Simulation summary

Compound	Symmetry	System	Method	Remark	Vacuum work function [eV]
CuScY	-	thin film exposing the (110) face, roughly 12 angstroms thick, using the ordered phase's crystallographic axes, outermost copper atoms replaced by palladium	BLYP	doubtful	2.17
CaRh2Y (110)	P4/mmm, No. 123	9.5 Å slab	hybrid DFT (HSE06)	-	3.20
CaIrNiP2 (100)	I-4m2, No. 119	7.9 Å slab	DFT-PBEsol	-	4.02
ZrTaRu	I4mm	(100) surface, 11.1 Å film	hybrid DFT (HSE06)	-	3.77